DFT results

DFT-PBEsol run on Sn3S2Se (space group Cmcm) finished: calculated VBM–CBM gap = 0.0 eV
DFT (LDA) run on dolomite CaMgC2O6 (space group R-3), +1.5% uniaxial strain along [0001], other dimensions held finished: calculated VBM–CBM gap = 4.9 eV
DFT-HSE06 run on Li2GeSeTe (space group P2_1/m) finished: calculated VBM–CBM gap = 1.6 eV
PBEsol+U run on alpha-NaAlO2 (space group R-3m) finished: calculated VBM–CBM gap = 4.9 eV
GW (G₀W₀@HSE06) run on B2NP (space group R3m) finished: calculated VBM–CBM gap = 1.4 eV
DFT-HSE06 run on SrHfO3 (strontium hafnium oxide) (space group Cmcm), +3% biaxial (010) strain at constant perpendicular cell length finished: calculated VBM–CBM gap = 5.4 eV; vs observed: unstrained SrHfO3 (cubic perovskite, Pm-3m): band gap 6.1 eV
DFT-r2SCAN run on MgNaAgSnS4 (space group I-4), +1.6% uniaxial strain along [001] finished: calculated VBM–CBM gap = 1.9 eV
DFT-PBEsol run on Sn2TeS3 (space group R-3m) finished: calculated VBM–CBM gap = 0.0 eV
DFT-HSE06 run on TiSi (space group Fm-3m) finished: calculated VBM–CBM gap = 0.0 eV; vs observed: TiSi (Pnma): band gap 0 eV (metallic, no gap)
M11 run on In2BP3 (space group I-4m2), -1.5% biaxial (001) strain at constant perpendicular cell length finished: calculated VBM–CBM gap = 5.3 eV
DFT-r2SCAN run on VWCN (space group P3m1), uniaxially strained by +1.6% along [11-20] finished: calculated VBM–CBM gap = 0.0 eV
DFT-HSE06 run on W2Al intermetallic (space group I4/mcm), in the unit cell of Nb2Al finished: calculated VBM–CBM gap = 0.0 eV
DFT (LDA) run on CaScS2 (calcium scandium sulfide) (space group P4/mmm) finished: calculated VBM–CBM gap = 0.0 eV
DFT-PBEsol run on ZrAuAg2 intermetallic (space group I-4m2) finished: calculated VBM–CBM gap = 0.0 eV
PBE0 run on antifluorite Sr2Si finished: calculated VBM–CBM gap = 1.4 eV
DFT-HSE06 run on Mo4AlSiN2 (space group P-6m2) finished: calculated VBM–CBM gap = 0.0 eV